{"compound": "Ag3Ga2Al6", "space_group": "R-3m", "system": "silicon dopant on an aluminum site (Si_Al) (next to 9 Al and 3 Ga), 1 in every 24 substituted", "method": "DFT (PBEsol)", "near-Fermi-level density of states (DOS, window half-width ≈ 0.4 eV) [states/eV per atom]": 0.344}
{"compound": "TiIrGa5", "space_group": "P4/mmm", "system": "Li substituting for Ga (11-fold site), 1 in 20", "method": "DFT (PBEsol)", "near-Fermi-level density of states (DOS, window half-width ≈ 0.4 eV) [states/eV per atom]": 0.384}